Simulation summary

With hybrid DFT (HSE06), we obtain for Gd substituting for C in β-SiC (charge +3, Gd relaxed off the site) (remark: from a small supercell, whose images affect the defect strongly) a minimum principal value of the onsite force-constant tensor Φ_ii of the gadolinium atom of 8.9 eV/Å², an on-site IFC of Gd (intermediate axis) of 20.5 eV/Å² and an on-site IFC of Gd (stiffest axis) of 34.6 eV/Å².